Calculated properties

r²SCAN predicts that the Al<sub>4</sub>Ir<sub>5</sub>Mn (1 1 0) surface (space group P4/mmm) (Al4Ir5Mn-terminated, with Al4Ir5Mn beneath) has a Mn magnetic moment (topmost sites, within atomic spheres) of 4.07 μB.